Computed values

We ran PBEsol on r2SCAN geometries on one impact of a neutral 50 eV Ar atom on bare Cu(100) (incident along the normal, on a line that passes 0.95 Å from Cu at the top and 1.75 Å from Cu at the top, slab at 0 K) (remark: not checked against measurements; an atom ended towards the impact's periodic image; one trajectory, not a mean) and found that its lasting energy change (of the relaxed slab and whatever left it, at rest, over the untouched slab and the free projectile) is 2.03 eV.
We ran RPBE on r2SCAN geometries on one impact of a neutral 25 eV Ar atom on β-Si3N4(0001) with 6.0 NH2 and 6.0 NH per nm², after adding 5.3 HCl per nm² (incident along the normal, on a line that passes 1.56 Å from Cl 2.5 Å above the top and 0.60 Å from H 0.7 Å above the top, slab at 0 K) (remark: not checked against measurements; a longer run might end differently; one trajectory, not a mean) and found that its lasting energy change (of the relaxed slab and whatever left it, at rest, over the untouched slab and the free projectile) is 0.34 eV.
We ran RPBE on r2SCAN geometries on one impact of a neutral 50 eV Ar atom on low-quartz SiO$_2$(0001) with 9.7 geminal silanol groups per square nanometre (incident along the normal, aimed at a point 0.1 Å from the highest Si atom, on a line that passes 1.36 Å from O at the top and 1.42 Å from O 0.2 Å below the top, slab at 0 K) (remark: not checked against measurements; one trajectory, not a mean) and found that its lasting energy change (of the relaxed slab and whatever left it, at rest, over the untouched slab and the free projectile) is 4.27 eV.
We ran r2SCAN on one impact of a neutral 25 eV Ar atom on H-terminated Si(111) with 5.2 H per nm² replaced by F (incident along the normal, aimed at a point 0.1 Å from the highest Si atom, on a line that passes 0.10 Å from H 1.5 Å above the top and 0.10 Å from Si at the top, slab at 0 K) (remark: not checked against measurements; one trajectory, not a mean) and found that its lasting energy change (of the relaxed slab and whatever left it, at rest, over the untouched slab and the free projectile) is 9.15 eV.
When one impact of a neutral 35 eV Ar atom on monolayer of WSe2 (incident along the normal, aimed at a point 0.1 Å from the highest atom, which is Se, on a line that passes 0.10 Å from Se at the top and 1.81 Å from W 1.7 Å below the top, slab at 0 K) is calculated with PBEsol on r2SCAN geometries (remark: not checked against measurements; one trajectory, not a mean), the lasting energy change (of the relaxed slab and whatever left it, at rest, over the untouched slab and the free projectile) is 5.95 eV.
We ran PBEsol on r2SCAN geometries on one impact of a neutral 75 eV Ar atom on bare W(110) slab (incident along the normal, aimed at a point 0.1 Å from the highest W atom, on a line that passes 0.10 Å from W at the top and 1.48 Å from W 2.1 Å below the top, slab at 0 K) (remark: not checked against measurements; a longer run might end differently; one trajectory, not a mean) and found that its lasting energy change (of the relaxed slab and whatever left it, at rest, over the untouched slab and the free projectile) is 4.76 eV.